We ran PBE+D3(BJ) on HfTiCl8 (P2) (remark: doubtful) and found that its electron effective mass is 4.82 m_e. When Cu2PF (P-4m2) is calculated with PBE+D3(BJ) (remark: doubtful: it relaxed to a cell whose proportions differ from the given one's by over 8%), the density of states within about 0.2 eV of the Fermi level is 0.261 states/eV per atom and the mean Fermi velocity is 6.240 10⁵ m/s. We ran PET-OMAD-S (machine-learned potential) on ordered Hg<sub>0.5</sub>Zn<sub>0.5</sub>S<sub>0.75</sub>Te<sub>0.25</sub> (P3m1) and found that its volume is 24.0 Å³/atom. When SnGe2Si3N8 (C2) is calculated with mBJ, the calculated smallest direct gap is 3.596 eV.